Computed values

We ran PET-OMat-S+D3(BJ) (machine-learned potential) on Al4Se4TeS (#25) and found that its Debye temperature from elastic constants is 256.1 K.

When In5GaP4As2 (#8) is calculated with MACE-MPA-0 (machine-learned potential), the Debye temperature from elastic constants is 266.4 K.